Computed values

## Rb6ICl5 [C2/m]
HSE results
calculated band gap: 5.46 eV

## IrPdBr6 [C2/m]
HSE results
calculated band gap: 0.49 eV

## C16H22N2O20P4Zn3 [P-1]
r2SCAN+rVV10 results
calculated band gap: 3.19 eV

## ZrCuRbTeSe2 [Cmcm]
HSE results
calculated band gap: 0.43 eV